Compound & Space group & Method & Formation energy [eV per atom] \\
\hline
Cs$_{2}$HgPb & Cmcm & r2SCAN & -0.3 \\